First-principles data

crystal; symmetry; system; method; result
orthorhombic Ba2SiO4; Pnma; (001) surface; band alignment in G0W0 (on r2SCAN's bands); "G₀W₀ ionisation potential (IP) 5.84 eV; depth of the G0W0 conduction band minimum below the vacuum level at the most stable surface -1.68 eV"
PbMg28Cd2ZnO32; I4/mmm; -; r2SCANh; "computed fundamental gap including spin–orbit effects 3.36 eV; density 4.45 g/cm3; E_hull (compound itself excluded from the hull) 93 meV per atom"